DFT results

VMoN2 (vanadium molybdenum nitride) in P63/mmc, Ni_V defect, 1 in 8 | PBE | average DOS within approximately ±0.4 eV of the Fermi level: 0.468 states/eV per atom
NiIr in P4/mmm | rSCAN | average DOS within approximately ±0.4 eV of the Fermi level: 1.204 states/eV per atom